Formula  Space group  System  Functional  Remark  Result
Ni2Si  Pnma  bound F–vacancy pair, with the vacancy on the Ni site,, the lowest of the inequivalent Ni sites, F next to 1 Si, including the vacancy's formation, F taken from F2 gas, removed Ni referred to the pure element  RPBE on rescaled r²SCAN geometries  not checked against measurements  solution energy (without zero-point energy) 0.53 eV; solution energy (with zero-point energy from r2SCAN) 0.56 eV
amorphous multicomponent oxide with In, Ga and Zn cations in a mole ratio of 3:1:1  -  O atom (bonded to 2 In and 1 Ga; 3.03 Å from the defect) at an O vacancy (charge 0; the missing O was bonded to 2 In and 2 Zn; nearest metals In at 1.8 Å, Zn at 2.0 Å, Zn at 2.1 Å, In at 2.4 Å and Zn at 3.2 Å)  DFT (r2SCAN)  not checked against measurements; a learned potential made the glass; with the core hole its sign may differ  initial-state O 1s binding-energy shift (relative to its element's mean in the defect-free film) -0.12 eV; initial-state O 1s binding-energy shift (relative to the same atom without the defect) -0.08 eV
gas-phase reaction AlH(CH3)2 + CH3OH → AlH(CH3O)(CH3) + CH4  -  -  ωB97X-D3(BJ)  -  Al-O distance (new bond in the first product) 1.70 Å; Al-O Mayer bond order (new bond in the first product) 1.15; Hirshfeld charge on the Al in the first product 0.58 e; H-C distance (new bond in the second product) 1.10 Å; H-C Mayer bond order (new bond in the second product) 1.00
zinc-blende BP  F-43m  point defect Cr_B, charge +1, 2 unpaired electrons, no free-carrier scattering, 1e20 defects/cm³  PBEsol (partly with r²SCAN force constants) + T-matrix and Boltzmann transport  the same calculation in r2SCAN missed its lab check on dopants that give free carriers; leaves out scattering by the defect's spin or reorientation; from a small supercell, whose images affect the defect strongly  lattice thermal conductivity at 300 K (free paths limited by boundaries to 20 nm) 24.8 W/(m K); lattice thermal conductivity at 300 K (free paths limited by boundaries to 100 nm) 51.7 W/(m K); lattice thermal conductivity at 300 K (free paths limited by boundaries to 1000 nm) 82.5 W/(m K)
the reaction Ru(Me-amd)2(CO)2(g) + 2 [Al(CH3)2Cl]2(g) → RuAl2(s) + 2 Al(CH3)Cl2(g) + 2 CH3CHNCH3(g) + CH2NH(g) + HCN(g) + 2 CO(g) + 6 CH3(g)  -  Me-amd: N,N'-dimethylacetamidinate  ωB97M(2) with measured sublimation enthalpies and rev-vdW-DF2's formation energy of the solid  the same calculation in ωB97M-V missed its lab check  reaction enthalpy at 298 K 15.34 eV
NbRh  P2/m  -  DFT (r2SCAN)  not checked against measurements; the lattice has imaginary phonons at 295 K in one or more functionals  share of the Fermi surface area (open sheets) 93 %; share of the Fermi surface area (closed electron pockets) 6 %; share of the Fermi surface area (closed hole pockets) 1 %
SiO2 on Si(001)  -  Si dangling bond (backed by three Si, a centre of the Pb family) near the interface, 0.9 Å into the Si from interface 1, total charge +1, reaction: Si-H + H on an anion → bare Si + H2  HISS + transition-state theory with a kT/h prefactor  one path at one site in one model; the H2 is bound to the site; may include a change elsewhere in the stack; the same calculation in HSE06 missed its lab check  log10 of the zero-point-corrected reverse rate per second (at 125 °C) 5.9; log10 of the zero-point-corrected reverse rate per second (at 400 °C) 9.0
an isolated pair of neutral F and Mo atoms  -  lowest electronic state found, spin-unrestricted  scalar-relativistic r²SCAN  -  net number of unpaired spins (1.1 Å apart) 1; net number of unpaired spins (1.2 Å apart) 1; net number of unpaired spins (1.3 Å apart) 1; net number of unpaired spins (1.4 Å apart) 5; net number of unpaired spins (1.5 Å apart) 5; net number of unpaired spins (1.6 Å apart) 5
adsorbed C2H4 on Al3Sc(111) (mixed Al/Sc termination, N precoverage 13.8 nm⁻²)  -  1.16 nm² cell  rev-vdW-DF2  the surface itself rearranges; the layer rearranges into a lower form than its reference; the layer is metastable  net Bader charge on the adsorbate -1.37 e; work function change on adsorption -0.19 eV; highest harmonic wavenumber of the adsorbate 2977 cm-1
the reaction CHCHCHCHCHO* + O* → CHCHCCHCHO* + OH* on Ru(0001)  -  -  rev-vdW-DF2  not checked against measurements  reaction energy (each species adsorbed separately) 0.41 eV
diamond cubic Si  Fd-3m  interstitial Os, net spin 1 μB at charge +1 and 2 μB at charge 0  HISS  such barriers missed their lab check, and real ones can be far lower  Marcus capture barrier (hole capture at charge 0) 2.04 eV
lone Au adatom at a square-microfaceted A step on Al(111)  -  -  r²SCAN+rVV10  this method missed its lab check on barriers  hopping barrier on the upper terrace 0.140 eV; hopping barrier along the step's foot 0.509 eV; barrier for descending the step by a hop, from its upper edge 0.214 eV; Ehrlich-Schwoebel barrier by a hop (descent saddle less terrace saddle) 0.044 eV; barrier for descending the step by exchange, from its upper edge 0.013 eV; Ehrlich-Schwoebel barrier by exchange (descent saddle less terrace saddle) -0.157 eV
In replacing one Ge atom in isolated 1L puckered GeSe  -  -  rev-vdW-DF2  such values missed their lab check  transition level above valence band (+1/0) 0.07 eV; transition level below conduction band (+1/0) 1.12 eV; transition level relative to the vacuum level (+1/0) -4.64 eV; transition level above valence band (0/-1) 0.43 eV; transition level below conduction band (0/-1) 0.76 eV; transition level relative to the vacuum level (0/-1) -4.29 eV
substitutional F at the O site in a-InGaZnO with In:Ga:Zn = 4:1:1  -  at an O site originally bonded to In at 2.05 Å, In at 2.18 Å, In at 2.26 Å, In at 2.46 Å  DD-PBE0  a learned potential made the glass; not checked against measurements; one site in one model  transition level below conduction band (+1/-1) -0.87 eV
α-Al2O3  R-3c  interstitial C, charge +3, spin 1/2, about C1 symmetry, nucleus: O with 1 C at 1.38 Å and 3 Al at 1.98 to 2.17 Å, 1.38 Å from the atom with the most spin  hybrid DFT (HSE06)  a lower, rearranged state exists  principal ¹⁷O hyperfine value (smallest in size) -7.84 MHz; principal ¹⁷O hyperfine value (middle in size) -9.63 MHz; principal ¹⁷O hyperfine value (largest in size) -45.8 MHz; core-polarization part of the isotropic ¹⁷O hyperfine coupling 7.67 MHz
layered hexagonal (held flat) AlN with Zn on 8.33% of the cation sites and Ta on 4.17% of the cation sites  -  stress-free, one quasi-random Al42Zn4Ta2N48 cell  DFT (LDA)  not checked against measurements  lattice constant a 3.298 Å; lattice constant c 4.170 Å
As substituting for Si at the coincidence interface of Si-terminated CoSi2(111) with Ru(0001)  -  one solute atom per 0.86 nm², matched at 7:13 surface cells, rotated by 5.2°, Ru strained by 2% and 2%  DFT (r2SCAN)  this method missed its lab check; an idealized interface, with no sites tried inside the Ru; the conductor would break within itself first  Rice-Wang change in the work of separation per solute atom (negative if embrittling) (solute on the CoSi2 fracture surface) -1.24 eV; change in the work of separation per area (solute on the CoSi2 fracture surface) -0.23 J/m²
clean Si(001)-(2×1)  -  reaction BH3(g) → BH2* + H* (dissociative adsorption) at the two atoms of one dimer (bare Ge and bare Ge), 2.36 nm² cell  r²SCAN+rVV10  -  B-Ge distance at the transition state (a bond that the reaction forms) 2.02 Å; H-Ge distance at the transition state (a bond that the reaction forms) 1.58 Å; B-H distance at the transition state (a bond that the reaction breaks) 1.88 Å; lower bound on the transition state's imaginary frequency 377 cm-1
amorphous In-Ga-Zn oxide (In:Ga:Zn = 1:3:2)  -  H atom (of a hydroxyl; nearest O at 0.998 and 1.61 Å; its O has Zn at 1.94 Å (which has 4 O), Zn at 1.98 Å (4 O), Zn at 2.16 Å (4 O)) at interstitial H (charge +1; as a hydroxyl; nearest metals Zn at 2.2 Å, Zn at 2.4 Å, Ga at 2.4 Å, Zn at 2.5 Å and Zn at 2.5 Å)  DFT (r2SCAN)  such values missed their lab check, which had only other elements; a learned potential made the glass  quadrupole coupling C_Q of ²H 0.194 MHz; field-gradient asymmetry η 0.02
Cu(110) slab, initially bare, with S surface coverage of 1.4 atoms per square nanometre  -  removal of one surface atom as Cu(g), 0.72 nm² cell  rev-vdW-DF2//r²SCAN+rVV10  not checked against measurements; an upper bound  removal energy (at the easiest site found, with any ligands taken from the surface) 3.90 eV
gas-phase dissociative electron attachment e⁻ + YMeCl2 → YMeCl + Cl⁻  -  -  CCSD(T)//ωB97X-D3(BJ)  not checked against measurements  thermochemical threshold energy at 0 K 1.84 eV
a free-standing (-111) film of 5 cation layers cut from monoclinic (P21/c) Hf0.5Zr0.5O2  -  Hf and Zr in alternate planes, with 1 × (O added as a peroxide) on each face per 44 Å² cell  r²SCAN+rVV10  not checked against measurements  mean bond length of O bound to 2 cations (at the face with the lower vacuum level) 1.98 Å; mean Bader charge of O bound to 2 cations (at the face with the lower vacuum level) -1.20 e; mean bond length of O bound to 3 cations (at the face with the lower vacuum level) 2.10 Å; mean Bader charge of O bound to 3 cations (at the face with the lower vacuum level) -1.31 e; mean bond length of O bound to 4 cations (at the face with the lower vacuum level) 2.21 Å; mean Bader charge of O bound to 4 cations (at the face with the lower vacuum level) -1.36 e
GaAs  -  point defect Zn_i  DD-RSH-CAM  a lower state may be missing; this method missed its lab check  highest stable charge 2 e; lowest stable charge 0.00 e
cubic zinc-blende Ga0.75Sc0.25N with 8.33% of the cations substituted by Y  -  stress-free, one quasi-random Ga32Sc12Y4N48 cell  r²SCAN+rVV10  not checked against measurements  lattice constant a 4.645 Å
a free-standing (011) film of 8 cation layers cut from polar orthorhombic (Pca21) ZrO2  -  polar axis c, with 3 NH3 taken up on each face per 38 Å² cell  r²SCAN+rVV10  not checked against measurements; it may have no barrier to the lower form; only metastable  mean bond length in cation layer 7 (counted from the polarization's positive face) 2.144 Å; mean bond length in cation layer 8 (counted from the polarization's positive face) 2.165 Å
gaseous CoH(CO)2  -  name: dicarbonylhydridocobalt  PBE0-D3(BJ)//ωB97X-D3(BJ)  not checked against measurements; the double hybrid and the other functionals disagree  adiabatic electron affinity 1.34 eV; anion vertical detachment energy 2.08 eV
gas-phase dissociative electron attachment e⁻ + BH2Me → BH2 + CH3⁻  -  -  CCSD(T)//ωB97X-D3(BJ)  not checked against measurements  thermochemical threshold energy at 0 K 4.41 eV
GaN  -  point defect Gd_Ga, neutral  DFT-PBEsol  from a small supercell, whose images affect the defect strongly  on-site force constant of Gd (softest direction) 18.7 eV/Å²; on-site force constant of Gd (intermediate direction) 21.7 eV/Å²; on-site force constant of Gd (stiffest direction) 21.7 eV/Å²
amorphous gallium zinc oxide with an atomic Ga:Zn ratio of 5:1  -  O atom (bonded to 2 Ga and 1 Zn; 3.23 Å from the defect) at an O vacancy holding one H (charge -1; as H on metal; the missing O was bonded to 3 Ga; nearest metals Ga at 1.5 Å, Ga at 1.7 Å, Ga at 1.9 Å, Ga at 3.3 Å and Ga at 3.5 Å)  HSE06 on r²SCAN geometries  such values missed their lab check; a learned potential made the glass; metals trap two of the electrons, and in HSE06 such forms are almost never as stable as charge +1  quadrupole coupling C_Q of ¹⁷O 3.59 MHz
amorphous SiO2 with 4.1 OH per nm²  -  MoCl5 adsorbed on a full inhibitor layer of trimethoxy(phenyl)silane (bound by SiPh(OMe)3 + H* → SiC8H11O2* + CH4O; 2.1 per nm²), less one molecule per cell,, 1.45 nm² cell  optB88-vdW//r²SCAN+rVV10  not checked against measurements; one patch of a glass that a learned potential made; the reference layer relaxed to a lower form; the slab has a lower form  molecular adsorption energy (negative if bound) -1.34 eV
non-crystalline Si3N4 functionalized with NH2 at 4.3 groups/nm² and NH at 4.3 groups/nm²  -  O atom (in O2; bonded to O, and to N of the surface) of reacted O2 (split into O (on N) and O (on Si)), coverage 0.86 per nm²  r²SCAN ΔSCF on r²SCAN+rVV10 geometries  not checked against measurements; one small patch, and a learned potential made the glass; the surface is metastable, as it has a lower form; other products may be lower; less sure, as electrons probably drifted into a level that the hole pulls down  core-level O 1s binding-energy shift (relative to O bonded to 2 H in gaseous H2O) -2.75 eV; final-state (screening) part of the O 1s shift (relative to O bonded to 2 H in gaseous H2O) -4.17 eV
am-In2O3  -  O atom (bonded to 3 In; 2.56 Å from the defect) at interstitial H (charge +1; as a hydroxyl; nearest metals In at 2.6 Å, In at 2.6 Å, In at 2.8 Å, In at 2.8 Å and In at 3.5 Å)  DFT (r2SCAN)  not checked against measurements; a learned potential made the glass; without the cell's charged background, about 0.2 eV higher per unit of positive charge; with the core hole its sign may differ  initial-state O 1s binding-energy shift (relative to its element's mean in the defect-free film) -0.10 eV; initial-state O 1s binding-energy shift (relative to the same atom without the defect) 0.20 eV